rutile TiO2 with 4 Al_Ti and 2 V_O per 12-f.u. cell, one quasi-random cell, stress-free; HSE06 on r2SCAN+rVV10 geometries (remark: not checked against measurements); energy relative to 0.667 rutile TiO2 + 0.167 corundum Al2O3 266.7 meV per formula unit